DFT results

When the O atom (of those within 4 Å) whose 1s level changes most at interstitial H (charge -1) in amorphous phase of In-Ga-Zn-O with 2:1:2 cation stoichiometry is calculated with LAK ΔSCF on r²SCAN geometries (remark: not checked against measurements; a learned potential made the glass; some sites aren't minima in HSE06; some sites include a lasting rearrangement of the glass; most sites probably have a lower form), the 1-sigma scatter of the oxygen 1s core-electron binding energy shift (ΔCEBE) across 28 sites is 0.42 eV.
We ran HSE06 ΔSCF on r²SCAN geometries on a hydroxyl's O at interstitial H (charge -1; with two electrons trapped on metals) in amorphous phase of In-Ga-Zn-O with 2:1:1 cation stoichiometry (remark: a learned potential made the glass; most sites may ionize in a larger cell; some sites aren't minima in HSE06; most sites include a lasting rearrangement of the glass; most sites are probably less stable than at charge +1) and found that its 1-sigma scatter of the oxygen 1s core-electron binding energy shift (ΔCEBE) across 33 sites is 0.59 eV.